Simulation summary

protonolysis reaction WOF4(g) + HI(g) → WOF3I(g) + HF(g) / PBE0-D3(BJ)//ωB97X-D3(BJ) (remark: the same calculation in ωB97M-V missed its lab check on transition metals' reaction enthalpies) / reaction enthalpy at 298 K 30.9 kJ/mol
m-phase HfO2 (P21/c) with a silicon content of 6.25% of all cations, epitaxially strained to the (001) plane of the polar phase at -1% biaxial strain, in its own lowest-energy orientation, single Hf30Si2O64 SQS / r2SCAN+rVV10 (remark: not checked against measurements; the monoclinic phase is strongly distorted) / mean static permittivity (at fixed strain) 18.4 / static permittivity normal to the film (at fixed strain, with its long axis along the film's normal and its twofold axis in the film's plane) 16.3 / mean optical permittivity 4.49 / lowest principal static permittivity (at fixed strain) 15.6 / middle principal static permittivity (at fixed strain) 17.4 / highest principal static permittivity (at fixed strain) 22.1
amorphous InGaZnO4 generated with a cooling rate of 3 K/ps, In atom (bonded to 6 O; 3.12 Å from the defect) at interstitial H (charge +1; as a hydroxyl; nearest metals Ga at 2.5 Å, Ga at 2.5 Å, In at 2.7 Å, In at 2.7 Å and In at 3.0 Å) / LAK on r2SCAN geometries (remark: such values missed their lab check, which had only other elements; a learned potential made the glass) / quadrupole coupling C_Q of ¹¹⁵In 279 MHz
amorphous In-Ga-Zn-O (In:Ga:Zn = 4:1:1), In atom (with a share of the trapped electrons; neighbours O at 2.09, 2.18, 2.25 and 2.35 Å; nearest metal In at 2.94 Å; 1.82 Å from the defect) at an O vacancy (charge 0; the missing O was bonded to 2 In and 1 Ga; nearest metals In at 1.6 Å, In at 1.8 Å, Ga at 2.8 Å, In at 3.2 Å and In at 3.9 Å) / HSE06 on r2SCAN geometries (remark: such values missed their lab check, which had only other elements; a learned potential made the glass; includes a lasting rearrangement of the glass) / quadrupole coupling C_Q of ¹¹⁵In -302 MHz / field-gradient asymmetry η 0.24
Hf in P63/mmc, W migration by the vacancy mechanism, on Hf's site, paired with a vacancy of Hf / PBEsol on r2SCAN geometries (remark: the same calculation in r2SCAN missed its lab check on differences between solutes) / activation energy of diffusion with equilibrium vacancies 3.07 eV / activation energy of diffusion at a fixed vacancy concentration 0.71 eV
reaction HfF(OH)3(g) + e⁻ → Hf(OH)3⁺(g) + F(g) + 2e⁻ / r2SCAN-D4//ωB97X-D3(BJ) (remark: not checked against measurements) / thermochemical threshold energy at 0 K 13.34 eV
gas-phase dissociative electron attachment e⁻ + TiCl(OMe)2 → Ti(OMe)2⁻ + Cl / PBE0-D3(BJ)//ωB97X-D3(BJ) (remark: not checked against measurements) / thermochemical threshold energy at 0 K 4.48 eV
gaseous GeH2(NH2), name: amidodihydridogermanium / PBE0-D3(BJ)//ωB97X-D3(BJ) (remark: not checked against measurements) / vertical ionization energy 7.81 eV / adiabatic ionization energy 6.89 eV / vertical electron affinity 0.54 eV / adiabatic electron affinity 1.30 eV / anion vertical detachment energy 2.09 eV
Pca2_1 ZrO2 (011) slab in vacuum (3 cation layers), polar axis [001], no adsorbates, faces labeled by the initial (as-cut) polarization direction / PBEsol on r2SCAN+rVV10 geometries (remark: not checked against measurements; the film left that phase as it relaxed, and what it became depends on the search) / excess energy per surface area (mean of both faces, relative to the crystal) 1.339 J/m² / energy relative to the bulk monoclinic (P21/c) phase 1106.3 meV per cation / vacuum level at the polarization's positive face minus that at its negative face -1.23 eV
NMe3 adsorbed on bare NiAl(110), molecular adsorption, coverage 1.08 nm⁻² / r2SCAN+rVV10 / net Bader charge on the adsorbate -0.09 e / work function change on adsorption -1.32 eV
reaction Mo(CH2CHCH2)Cp(CO)2* + O* → Mo(CH2CHCH)Cp(CO)2* + OH* on Mo(110) / RPBE//rev-vdW-DF2 (remark: this method puts whole depositions too far uphill) / reaction energy (each species adsorbed separately) -0.07 eV
an isolated pair of neutral Se and Sb atoms, lowest electronic state found, classical scattering by the repulsive part of the potential, by centre-of-mass energy / scalar-relativistic LDA (remark: not checked against measurements) / momentum-transfer cross section (at 100 eV) 4.84 Å² / momentum-transfer cross section (at 300 eV) 3.07 Å² / momentum-transfer cross section (at 1000 eV) 1.73 Å² / momentum-transfer cross section (at 3000 eV) 0.901 Å²
an extra K atom in silicon-rich hydrogenated amorphous silicon nitride (SiN:H) with 13% H, charge +1, mean over cells / r2SCAN (remark: the glass is a bond-switching model) / net spin moment (at the transition state of migration) 0 μB / distance from K to its nearest atom (at the transition state of migration) 2.17 Å / strain energy of the glass (at the transition state of migration) 4.28 eV
wurtzite GaN in P63mc, interstitial O, charge -1, spin 1/2, about Cs symmetry, nucleus: O with 3 Ga at 1.80 to 2.11 Å, part of the defect, 2.1 Å from the atom with the most spin / DD-PBE0 on HSE06 geometries (remark: this charge is never the stable one; the sign means little, as η is near 1) / quadrupole coupling eQVzz/h of ¹⁷O 2.66 MHz
lanthanum replacing hafnium paired with a vacancy of oxygen at the 180-degree domain wall on (100) in polar orthorhombic (Pca21) HfO2, tetragonal mode preserved across the wall, polar layers in registry, charge state +1, defect pair at (0, 0, 0) and (0.25, -0.25, -0.25) in the nonpolar parent cell, 3-fold coordinated O site, one pair per 51 Å² of wall, wall motion with O remaining inside its cation tetrahedron / r2SCAN+rVV10 (remark: not checked against measurements; the wall slides freely from some places; the fixed cell favours places midway through a step; depends on the cell's width; uncorrected for its images' field, which can attract the wall) / highest overall climb for the wall to pass the defect (easier direction) 0.491 eV / highest overall climb for the wall to pass the defect (harder direction) 1.447 eV
gas-phase dissociation S(OH)(OiPr)⁻ (rearranged) → S(OiPr) + OH⁻ / ωB97M-V//ωB97X-D3(BJ) (remark: not checked against measurements) / dissociation energy at 0 K 2.58 eV
CaF2-type cobalt disilicide, substitutional Au on the Co site (Au_Co) / PBEsol (remark: not checked against measurements) / relaxation volume 11.7 Å³ / slope of the formation energy with tensile biaxial strain in the (001) plane -111 meV/% / slope of the formation energy with tensile strain under uniaxial stress along [100] -34 meV/%
reaction Ru(EtCp)2(g) + 28 N2O(g) → Ru(s) + 14 CO2(g) + 9 H2(g) + 28 N2(g) / RPBE//rev-vdW-DF2 (remark: this method missed its lab check, putting depositions too far uphill) / electronic reaction energy -64.88 eV / reaction free energy with each gas at 1 bar (200 °C) -82.47 eV / reaction free energy with each gas at 1 bar (300 °C) -85.54 eV / reaction free energy with each gas at 1 bar (400 °C) -88.68 eV
Pd(001)/P4mm-BaTiO3(001)/Pd(001) junction in short circuit, 17 cation planes thick, ending in TiO2, fcc Pd strained to fit the film, abrupt single-domain model, planes counted from the interface that the polarization points away from / r2SCAN+rVV10 (remark: not checked against measurements) / density of states at the Fermi level in cation plane 13 0.066 per eV per cation / density of states at the Fermi level in cation plane 14 0.0014 per eV per cation / density of states at the Fermi level in cation plane 15 0.13 per eV per cation / density of states at the Fermi level in cation plane 16 0.016 per eV per cation / density of states at the Fermi level in cation plane 17 0.20 per eV per cation
ordered Ga0.125Al0.875N in Cm, no. 8, substitutional Sn on the Ga site (Sn_Ga), ordered alloy / DD-RSH-CAM / distance from the Sn atom to its nearest neighbour, N (charge -1) 2.12 Å / displacement of the Sn atom from the lattice site (charge -1) 0.06 Å
the reaction CHCHCHC* → CHCHCH* + C* on Si-terminated C54-TiSi2(111) / harmonic transition-state theory on optB88-vdW//rev-vdW-DF2 (remark: the same calculation in rev-vdW-DF2 missed its lab check on barriers; the surface itself rearranges; the saddle has no imaginary mode on a rigid slab; the barrier may be too low, as DFT didn't follow the whole path) / log10 of the forward rate constant in s⁻¹ (200 °C) 0.5 / log10 of the forward rate constant in s⁻¹ (300 °C) 2.7 / log10 of the forward rate constant in s⁻¹ (400 °C) 4.4 / log10 of the backward rate constant in s⁻¹ (300 °C, per site at unit coverages) 0.5
slab model of the monoclinic Hf0.5Zr0.5O2 (110) surface (P21/c, free-standing, 6 cation layers), alternating Hf and Zr planes, bare surfaces / one-shot HSE06 on r2SCAN+rVV10 orbitals and geometries (remark: not checked against measurements; the k-mesh can miss a band edge) / ionisation energy (mean of both faces) 6.75 eV / electron affinity (mean of both faces) 1.47 eV / computed band gap (counting any surface states) 5.28 eV
Cs on free-standing graphene with a 21.8° tilt GB (5-7 defects), in its adsorbed configuration / r2SCAN+rVV10 (remark: this method missed its lab check) / distance from the sheet's mid-plane 2.87 Å
Al(CH3O)Cl2(ads) → AlCl2(ads) + CH3O(ads) on Al3Ta(110) with Al termination / RPBE//rev-vdW-DF2 / activation barrier from the adsorbed reactant 0.91 eV / energy of the transition state relative to the gas-phase reactant -0.94 eV
P substituting for W at the (112)[1-10] symmetric tilt grain boundary in C11b WSi2, one solute atom per 0.82 nm² / PBEsol (remark: not checked against measurements) / Rice-Wang change in the work of separation per solute atom (negative if embrittling) (solute at its most stable site on either fracture surface) -2.05 eV
a-SiO2 (4.1 OH/nm²), reaction Ru(chd)(CO)3 → Ru(chd)(CO)2* + CO (Ru(chd)(CO)3 = tricarbonyl(1,3-cyclohexadiene)ruthenium) at a full inhibitor layer of bis(dimethylamino)dimethylsilane (bound by SiMe2(NMe2)2 + H* → SiC4H12N* + C2H7N; 2.1 per nm²), less one molecule per cell,, lateral cell area 1.45 nm², under 10 Pa of gas / transition-state theory on r2SCAN+rVV10 (remark: not checked against measurements; one patch of a glass that a learned potential made; the reference layer relaxed to a lower form; the slab has a lower form; with estimated vibrations) / Arrhenius activation energy of the reaction from the adsorbed state (250 °C) 1.66 eV / log10 of the prefactor of the reaction from the adsorbed state in s⁻¹ (250 °C) 14.5 / log10 of the rate constant of the reaction from the adsorbed state in s⁻¹ (250 °C) -1.5 / log10 of the reverse rate constant in s⁻¹ (250 °C) 10.4 / Arrhenius activation energy of desorption of the gaseous product (250 °C) 0.24 eV / log10 of the prefactor of desorption of the gaseous product in s⁻¹ (250 °C) 13.5
clean Si(100)-p(2×2) with buckled dimers, C atom (in C2H6N; bonded to 3 H and N; one of 2 alike) of reacted Ta(NMe2)5 (split into C6H18N3Ta (on Si) and 2 × C2H6N (on Si)), areal coverage of 0.85 per square nanometer / PBEsol ΔSCF on r2SCAN+rVV10 geometries (remark: not checked against measurements; other products may be lower) / core-level C 1s binding-energy shift (relative to C bonded to 3 H and N in gaseous Ta(NMe2)5) -0.57 eV
reaction Ti(CH3CH(CH3)O)3(NH)* → Ti(CH3CH(CH3)O)3* + NH* on N/Ti-terminated TiN(100) / harmonic transition-state theory on rev-vdW-DF2 (remark: this method missed its lab check on barriers) / log10 of the forward rate constant in s⁻¹ (200 °C) -10.7 / log10 of the forward rate constant in s⁻¹ (300 °C) -6.5 / log10 of the forward rate constant in s⁻¹ (400 °C) -3.5 / log10 of the backward rate constant in s⁻¹ (300 °C, per site at unit coverages) 7.7
otherwise H-covered diamond(001)-2×1, reaction CH3* → CH2* + H* (decomposition of an adsorbed fragment; the group's H moves to a surface C atom that is bonded to its site) at the two atoms of one dimer (C-CH3 and bare C), periodic surface cell, 1.01 nm² / RPBE//r2SCAN+rVV10 (remark: r2SCAN+rVV10 missed its lab check on barriers) / activation barrier 1.50 eV / reverse barrier 1.71 eV
W(110) + 10.6 F/nm² (adsorbed on the bare surface), reaction F(g) → F(surface), 0.85 nm^2 surface supercell / rev-vdW-DF2//r2SCAN+rVV10 (remark: r2SCAN+rVV10 missed its lab check) / mean reaction energy (from zero up to this coverage) -5.10 eV
Pd2Be in I4/mmm, no. 139, single-crystalline, (001) top surface, I ∥ [100], specularity parameter p = 0 at all surfaces / r2SCAN + a Boltzmann size-effect model (remark: not checked against measurements; its bulk resistivity comes from a calculation that missed its lab check) / square-wire resistivity at 295 K (5 nm wide) 15.1 μΩ cm / square-wire resistivity at 295 K (10 nm wide) 9.13 μΩ cm / square-wire resistivity at 295 K (20 nm wide) 6.04 μΩ cm
MoP in P-6m2, free-standing 1.11 nm thick (0001) film, 7 atomic layers, both faces Mo-terminated, with 5.5 N atoms/nm² adsorbed in an ordered layer on the top face / PBEsol on rescaled r2SCAN geometries (remark: not checked against measurements) / adsorption energy per N atom (against ½ N2, negative if bound, without zero-point energy) -2.13 eV